First-principles data

crystal  symmetry  case  method  result
spinel MgTi2O4  -  substitutional nickel on the titanium site (NiTi), 25% Ni substitution  PBEsol+DMFT  max. long-lived d moment (PM state) 1.885 μ_B; max. d-shell μ_inst 1.922 μ_B
Co1 Fe1 Ti1 V1  #216  (110) facet, thickness t = 4.1 Å  PBEsol+DMFT  max. long-lived d moment (PM state) 0.365 μ_B; max. d-shell μ_inst 1.997 μ_B; m*/m_band 1.407